Computed values

gas-phase DEA reaction MoF(OH) + e⁻ → Mo(OH)⁻ + F
functional: r2SCAN-D4//ωB97X-D3(BJ)
remark: not checked against measurements
minimum energy thermochemically required for the reaction at 0 K: 4.90 eV

Th at the Σ7 (321)[-111] symmetric tilt grain boundary in fcc Ir, substituting on the most open Ir site, one solute atom per 0.83 nm²
functional: r²SCAN
remark: this method missed its lab check
impurity segregation energy with respect to the substitutional position in bulk Ir (negative = attractive): -2.26 eV